First-principles data

When the initial uptake of bis(acetylacetonato)dicarbonylruthenium after the inhibitor aniline (100 Pa; a full layer wherever it stays) on bare Ru(0001) versus methylated amorphous SiO2 (a model of SiOCH), with 2.8 Si-CH3 and 1.4 OH per nm² (precursor pressure of 10 Pa) is calculated with transition-state theory on optB88-vdW//r2SCAN+rVV10 (no better than guessing on published processes) (remark: r2SCAN+rVV10 missed its lab check on sticking probabilities; first steps on ideal surfaces, not a film's selectivity; one patch of a glass that a learned potential made; the slab may have a lower form; this approach missed its lab check on selectivity; uptake on Ru(0001) may be too high; uptake on SiOCH is rough), the log10 of the uptake rate ratio of Ru(0001) to SiOCH at 250 °C is 7.9.